Simulation summary

BEEF-vdW gives LuHBr₂ (space group P6₃/mmc) a computed lowest direct bandgap of 3.944 eV.
GGA-PBEsol predicts that AgScBaS₂Se (space group Cmcm) has a computed lowest direct bandgap of 1.115 eV.
evGW@r2SCAN predicts that BeCd2Te3 (space group P3m1) (on the lattice of BeZn2Te3) has a computed lowest direct bandgap of 2.957 eV.
r2SCAN+D3(BJ)-ATM predicts that bismuthinite (bismuth(III) sulfide) (-2.4% strain applied along the [001] axis) has a computed lowest direct bandgap of 1.609 eV. Experiment gives Bi2S3 (Pnma) a smallest direct gap of 1.7 eV (electrodeposited film).
HSE gives GaAgSe₂O₈ (space group C2/m) (ε_biax = -1% in the (001) plane) a computed lowest direct bandgap of 3.441 eV.
HSEsol gives AlGa₄PAs₄ (space group R3m) ((0001) plane strained biaxially by -2.25%, remaining dimensions unchanged) a computed lowest direct bandgap of 1.776 eV.
GW (G₀W₀@r2SCAN) predicts that ZnK₂MgF₆ (space group Fm3̄m) has a computed lowest direct bandgap of 10.28 eV.
r²SCAN predicts that AlBP₂ (space group Pmc2₁) has a computed lowest direct bandgap of 0.883 eV.
PBE0 gives Cd₃BaSe₄ (space group P6₃/mmc) (at the lattice parameters of BaCa₃Se₄) a computed lowest direct bandgap of 1.844 eV.
revPBE0 gives RuGa2 (space group Fddd) (at 4.5 GPa) a computed lowest direct bandgap of 2.188 eV.
HSE gives MgBa₂TeO₆ (space group C2/m) (at the lattice parameters of Sr₂MgTeO₆) a computed lowest direct bandgap of 4.690 eV.
HSE gives Ga₂BaB₂O₇ (space group R32) (at the lattice parameters of SrGa₂B₂O₇) a computed lowest direct bandgap of 6.027 eV.
WC gives CdSrCs₂Cl₆ (space group Fm3̄m) (ε_biax = -1.6% in the (110) plane) a computed lowest direct bandgap of 4.100 eV.
HSE predicts that InAlN2 (space group R3m) (+1.6% biaxial strain in the (10-10) plane) has a computed lowest direct bandgap of 1.732 eV. When Al0.5In0.5N (alloy, wurtzite, P63mc) is measured, the optical gap is 2.56 eV (film, sputtered on sapphire, degenerate n-type 10^20-10^21 cm-3, Burstein-Moss shifted).
MS2 predicts that CsAu3S2 (space group P-3m1) has a computed lowest direct bandgap of 2.587 eV.
optB88-vdW predicts that GaInNa₂H₄ (space group Amm2) (+0.8% strain applied along the [001] axis) has a computed lowest direct bandgap of 0.960 eV.
HSEsol predicts that Te₃SeO₈ (space group C2) (P = 8 GPa) has a computed lowest direct bandgap of 4.412 eV.
optB88-vdW predicts that Al₂SSe₂ (space group Cm) has a computed lowest direct bandgap of 1.473 eV.
HSE gives Rb3TeF (space group Pm-3m) (+1% biaxial strain in the (001) plane) a computed lowest direct bandgap of 2.881 eV, a strain energy E_s of 0.878 meV per atom and a mean in-plane normal stress in the tension-positive convention of 0.402 GPa.
optPBE-vdW gives CdBeSeTe (space group Pmm2) (ε_biax = +1.5% in the (100) plane) a computed lowest direct bandgap of 0.689 eV.
r²SCAN predicts that Pb₃BaO₄ (space group I4mm) (at the lattice parameters of SrPb₃O₄) has a computed lowest direct bandgap of 2.584 eV.
DD-RSH-CAM predicts that CaO (quicklime) (space group P6₃mc) has a computed lowest direct bandgap of 6.283 eV. In experiments on CaO (NaCl type, Fm-3m), the smallest direct gap is 6.88 eV (single crystal, 2 K, direct gap at X point).
DD-RSH-CAM predicts that Ba₄SiGeS₄Se₄ (space group Pm) (-0.75% strain applied along the [010] axis) has a computed lowest direct bandgap of 3.887 eV.
rVV10 predicts that HfSSe (space group P3m1) (ε_biax = +2% in the (0001) plane) has a computed lowest direct bandgap of 1.071 eV.